compound & symmetry & system & theory & remark & result \\
\hline
amorphous gallium zinc oxide with an atomic Ga:Zn ratio of 1:1 & - & O atom (bonded to 1 Ga and 2 Zn; 2.97 Å from the defect) at an O vacancy holding one H (charge -1; as H on metal; the missing O was bonded to 2 Ga and 1 Zn; nearest metals Ga at 1.4 Å, Ga at 2.0 Å, Zn at 2.0 Å, Ga at 3.3 Å and Ga at 3.5 Å) & LAK on r2SCAN geometries & such values missed their lab check; a learned potential made the glass; metals trap two of the electrons; includes a lasting rearrangement of the glass & quadrupole coupling C_Q of ¹⁷O -3.66 MHz \\
loss of one H atom from adsorbed N$_2$H$_4$ to the Mo(321) surface, leaving NH$_2$NH* and H*, at a (CH$_3$)$_3$CN precoverage of 3.0 per nm² & - & in-plane cell area 1.67 nm² & harmonic transition-state theory on RPBE//rev-vdW-DF2 & the layer has a lower arrangement that the search missed; the search may have missed a lower arrangement of the layer; any barrier to entering the layer is left out & log10 of the reaction probability per collision from the gas (300 °C, if the layer doesn't block it) -4.1 \\
Ag & Fm-3m & free-standing 1.19 nm thick (111) film, 5 atomic layers, with 6.9 H atoms/nm² adsorbed in an ordered layer on the top face, 300 K, current along [1-21] & PBEsol on rescaled r2SCAN geometries & not checked against measurements & ballistic conductance per width 9.46 G₀/nm; ballistic conductance per cross-sectional area 0.626 ×10¹⁵ S/m²; ratio to the bulk's ballistic conductance per area 0.707; ratio to the bulk's conductivity (at the same constant relaxation time) 0.494; ratio to the clean film's ballistic conductance (along the same crystal direction) 0.721 \\
4H-SiC (space group P6₃mc) with 1.56% of the C atoms replaced by Cd (7.6×10²⁰ cm⁻³) & - & neutral impurity under periodic boundary conditions, hexagonal-layer site surrounded by 4 Si, site-symmetry group 3m, cell held at the undoped r2SCAN lattice, without spin-orbit coupling & HSE06 on r2SCAN geometries & not checked against measurements & calculated mean energy of the majority-spin Cd p level in the gap (above the valence band edge) 1.73 eV; calculated bottom of the majority-spin Cd p level in the gap (above the valence band edge) 1.50 eV; calculated top of the majority-spin Cd p level in the gap (above the valence band edge) 1.99 eV; filling of the majority-spin Cd p level in the gap 100 %; share on Cd of the majority-spin Cd p level in the gap 29 % \\
Pca2₁ ZrO$_2$ with Ba on 6.25% and W on 6.25% of the cation sites & - & unstressed, a single quasi-random Zr$_{28}$Ba$_2$W$_2$O$_{64}$ supercell, uniform P reversal in which polar and spacer layers trade places & r2SCAN+rVV10 & this method missed its lab check; real films switch at far lower fields & intrinsic coercive field from the path's steepest slope (forward) 6.3 MV/cm; intrinsic coercive field from the path's steepest slope (backward) 8.8 MV/cm \\
uncovered (111) face of iridium & - & band of the symmetric Mo-F stretch of F bonded to Ir and Mo (mixed with the skeletal bend at Mo bonded to five F and Ir; the higher in wavenumber of 2 such; one mode per cell) at the reacting site after the step MoF6 → MoF5* + F*, in-plane cell area of 1.0 nm² & rev-vdW-DF2 & the product may have lower forms & mean length of the stretching bonds 2.144 Å \\
diamond cubic Si & Fd-3m & Zn on Si's site next to interstitial Co, charge -1, spin 1, about C3v symmetry, nucleus: Zn with 4 Si at 2.30 to 2.43 Å and 1 Co at 2.40 Å, part of the defect, 2.4 Å from the atom with the most spin & HSE06 & - & quadrupole coupling eQVzz/h of ⁶⁷Zn -23.3 MHz; field-gradient asymmetry η 0.00; net spin on the atom (in its Voronoi cell) 0.044 electrons; net p spin on the atom (in its PAW sphere) 0.022 electrons; net d spin on the atom (in its PAW sphere) -0.004 electrons \\
rhombohedral AlLaO$_3$ & R-3c & Ni substitutional on Al, μ$_{tot}$(q = +1) = 0 μB, μ$_{tot}$(q = 0) = 1 μB & HSE06 & such energies were too low in their lab check & vertical emission energy if radiative (electron capture at charge +1) 3.03 eV; vertical photoionization energy (electron release from charge 0) 5.33 eV; vertical emission energy if radiative (hole capture at charge 0) 0.14 eV; vertical photoionization energy (hole release from charge +1) 2.44 eV \\
aqueous oxidation of the Si-P bond of SiH2(OH)-PH2 (a cluster model of phosphorus-doped silicon) by peracetic acid with HF & - & 3 additional explicit water molecules, 1 M preassociated etchant, stepwise oxidation & r2SCAN-D4/SMD//B3LYP-D4 & this method missed its lab check; in ωB97M-V/SMD it lies below a neighboring minimum, so is no barrier from that side & Gibbs energy of the first transition state relative to the separated reactants (Si-O forms and H transfer, 25 °C) 48.6 kJ/mol \\
MoP & P-6m2 & Mg interstitial & PBEsol on r2SCAN geometries & not checked against measurements & solution energy (against bulk Mg) 6.02 eV \\
amorphous In-Ga oxide (In:Ga = 1:2) & - & In atom (bonded to 5 O at 2.06 to 2.60 Å), defect-free, quenched sample 4 & r2SCAN & such values missed their lab check, which had only other elements; a learned potential made the glass & quadrupole coupling C_Q of ¹¹⁵In -187 MHz; field-gradient asymmetry η 0.26 \\
dissociation of adsorbed SiH$_2$Cl$_2$ into adsorbed SiHCl$_2$ and adsorbed H on the Si-terminated (011) surface of PtSi (b < a < c setting) precovered with 15.8 Si per nm² & - & in-plane cell area 1.58 nm² & harmonic transition-state theory on RPBE//rev-vdW-DF2 & the search may have missed a lower arrangement of the layer; the reactant is unbound in this method, so this means little & log10 of the forward rate constant in s⁻¹ (200 °C) 4.9; log10 of the forward rate constant in s⁻¹ (300 °C) 6.0; log10 of the forward rate constant in s⁻¹ (400 °C) 6.8 \\
the reaction SiH3Cl* → SiH3* + Cl* on Si-terminated CoSi2(111) precovered with 2.7 Me-amd per nm² & - & 1.49 nm² cell, Me-amd: N,N'-dimethylacetamidinate & harmonic transition-state theory on RPBE//rev-vdW-DF2 & the layer has a lower arrangement that the search missed; any barrier to entering the layer is left out; the saddle is mainly another motion than the bond's breaking & log10 of the reaction probability per collision from the gas (300 °C, if the layer doesn't block it) -19.4 \\
reaction C6H6* → cyclo[CCHCHCHCHCH]* + H* on Si/Ti-terminated Ti5Si3(0001) & - & - & optB88-vdW//rev-vdW-DF2 & the same calculation in rev-vdW-DF2 missed its lab check; the program warned about an electronic state & activation barrier from the adsorbed reactant 1.10 eV; energy of the transition state relative to the gas-phase reactant -0.70 eV \\
uncovered (100) face of copper & - & C atom (in C2H6N; bonded to 3 H and N; one of 2 alike) of the adsorbed product of the step Ti(NMe2)4 → Ti(NMe2)3* + NMe2*, adsorbate coverage of 0.99 per nm² & r2SCAN on r2SCAN+rVV10 geometries & the product may have lower forms & Bader charge of C (ground state) 0.39 e; Bader charge of C (with the core hole, counting its charge) -0.76 e; adsorbate's gain of Bader electrons with the core hole (which overstates the charge transfer) 0.56 \\
amorphous In-Zn oxide (In:Zn = 1:2) & - & O atom (bonded to 1 In and 3 Zn; 3.45 Å from the defect) at interstitial H (charge -1; as a hydroxyl; nearest metals Zn at 2.4 Å, Zn at 2.4 Å, Zn at 2.4 Å, Zn at 2.4 Å and In at 2.5 Å) & r2SCAN & not checked against measurements; a learned potential made the glass; it may ionize in a larger cell; metals trap two of the electrons, and in HSE06 such forms are almost never as stable as charge +1; without the cell's charged background, about 0.2 eV higher per unit of positive charge; with the core hole its sign may differ & initial-state O 1s binding-energy shift (relative to its element's mean in the defect-free film) -0.45 eV; initial-state O 1s binding-energy shift (relative to the same atom without the defect) -0.40 eV \\